Simulation summary

Cs4HgCdTe2 (space group R-3m), neutral Te vacancy, under -2% of biaxial strain in the (0001) plane ({111} on the underlying cubic axes), 32-atom cell, from the pure elements; GGA-PBE; formation enthalpy 2.97 eV
TiMoS3Se (space group P3m1), Bi on the Ti site, 1 out of 4; PBE+D3(BJ); electronic density of states near the Fermi level (within about 0.4 eV) 0.308 states/eV per atom
Sc3InN4 (space group Cmmm), C on the N site (next to 1 In and 5 Sc), 6.25% C substitution; GGA-PBEsol; computed largest energy gap near the Fermi level 0.245 eV; computed occupied-unoccupied gap 0.000 eV
AlGaN2 (space group P3m1), (11-20) surface, 6.3 Å film; GGA-PBE; EA 3.53 eV
cerium monotelluride, (001) film, ca. 12 Å thick, outermost tellurium exchanged for phosphorus; GGA-PBEsol; work function Φ 3.02 eV
Na2ClBr (space group R-3m); GGA-PBE (remark: doubtful: it includes the strain energy of another functional's geometry); formation energy per atom -1.72 eV atom⁻¹
Ga2Al2GeO8 (space group C2/m), N substituting for O (next to 2 Al), 1 in 16; GGA-PBE; a-axis lattice constant 12.27 Å; b-axis length 3.025 Å; lattice constant c 9.387 Å; doped-site bond distance d_avg, averaged over the 2 nearest neighbours 1.846 Å; relative change in volume per atom 0.937 %
L12 TiPt3 (space group Pm-3m), (111) surface, 11.3 Å film; optB88-vdW; electronic density of states near the Fermi level (within about 0.2 eV) 0.478 states/eV per atom